compound	system	method	remark	result
Ga DB backed by three N atoms near the GaN(1-100)/SiO2 interface	depth in GaN = 0.7 Å, relative to interface 2	HSE	one site in one model; this method missed its lab check	isotropic Ga-69 hyperfine coupling of the atom with the most spin (charge state 0) 4050.9 MHz
oxygen vacancy near the a-Al2O3/a-InGa3Zn2O8 interface	site in the amorphous InGa3Zn2O8 film, 2.8 Å off interface 2, bonds to 3 gallium and 1 zinc	HSE	one site in one model; this method missed its lab check	isotropic Ga-69 hyperfine coupling of the atom with the most spin (charge state +1) 2599.9 MHz